α-cristobalite SiO2(101) with 4.9 Q³ silanols/nm², In atom (bonded to 3 C, and to O of the surface) of intact adsorbed InEt3, adsorption density 0.61 nm⁻² by r²SCAN+rVV10 => shortest bond length In-C 2.19 Å, longest bond length In-C 2.21 Å, bond length In-O (to the surface) 2.40 Å, height above the adsorbate-free surface's top heavy atom 2.2 Å
(-111)-oriented monoclinic HfO2 after surface hydroxylation (2.3 × 10¹⁴ terminal and 2.3 × 10¹⁴ bridging OH groups/cm²), In atom (bonded to 3 C, and to O of the surface) of intact adsorbed InMe3, adsorption density 0.76 nm⁻² by r²SCAN+rVV10 => shortest bond length In-C 2.16 Å, longest bond length In-C 2.49 Å, bond length In-O (to the surface) 2.22 Å, height above the adsorbate-free surface's top heavy atom 1.1 Å
hydroxylated wurtzite ZnO(0001), with 5.6 bridging OH per nm², In atom (in C2H6In; bonded to 2 C, and to 2 O of the surface) of the adsorbed product of the step O-H* + InMe3 → O-InMe2* + CH4, coverage 0.92 per nm² by r²SCAN+rVV10 (remark: the slab has an unscreened polarization field; the product may have lower forms) => shortest bond length In-C 2.16 Å, longest bond length In-C 2.17 Å, shortest bond length In-O (to the surface) 2.12 Å, longest bond length In-O (to the surface) 2.18 Å, height above the adsorbate-free surface's top heavy atom 1.6 Å
hydroxylated α-Al2O3(0001) surface with 15.3 bridging OH groups per nm², In atom (bonded to 3 C, and to O of the surface) of intact adsorbed InMe3, adsorption density 0.73 nm⁻² by r²SCAN+rVV10 => shortest bond length In-C 2.19 Å, longest bond length In-C 2.20 Å, bond length In-O (to the surface) 2.33 Å, height above the adsorbate-free surface's top heavy atom 2.4 Å
H/Si(100)-(2×1) (1 ML, one H per dimer atom), In atom (in C2H6In; bonded to 2 C, and to Si of the surface) of the adsorbed product of the step Si-H* + InMe3 → Si-InMe2* + CH4, adsorption density 0.85 nm⁻² by r²SCAN+rVV10 (remark: the product may have lower forms) => shortest bond length In-C 2.16 Å, longest bond length In-C 2.17 Å, bond length In-Si (to the surface) 2.59 Å, height above the adsorbate-free surface's top heavy atom 2.4 Å
Mo(110) (clean surface), In atom (bonded to 3 C, and to 3 Mo of the surface) of intact adsorbed InMe3, adsorption density 0.89 nm⁻² by r²SCAN+rVV10 (remark: partly dissociated, with a bond stretched by over 18%; at best metastable, as a reacted form is lower) => shortest bond length In-C 2.19 Å, longest bond length In-C 2.58 Å, shortest bond length In-Mo (to the surface) 2.92 Å, longest bond length In-Mo (to the surface) 3.19 Å, height above the adsorbate-free surface's top heavy atom 2.4 Å